Computed values

Compound; Symmetry; Case; Theory; Remark; Isotropic hf interaction constant a of ⁶⁹Ga [MHz]; b(⁶⁹Ga) (axial hf term, A∥ = a + 2b) [MHz]
GaN; -; substitutional rhenium impurity at the gallium site, charge +2, spin 1, about C3v symmetry, nucleus: Ga with 4 N at 1.92 to 2.02 Å, 3.25 Å from the atom with the most spin, mean of 6 alike; DD-PBE0 on HSE06 geometries; the isotropic part lacks core polarization; 38.6; 3.39
beta-Ga2O3; C2/m; In on Ga's site next to interstitial O, charge -1, spin 1/2, on the Ga site with 6 O at a mean 2.00 Å, about C1 symmetry, nucleus: Ga with 6 O at 1.85 to 2.10 Å, 3.36 Å from the atom with the most spin; HSE06; "this charge is never the stable one; the isotropic part lacks core polarization"; -26.8; 0.51